Computed values

formula  case  method  total spin magnetic moment of the cell [μ_B]  highest spin magnetic moment among all atomic sites [μ_B]
ferroelectric lithium niobate  palladium-for-niobium substitution, 1 in 8  r2SCAN-L  1  0.220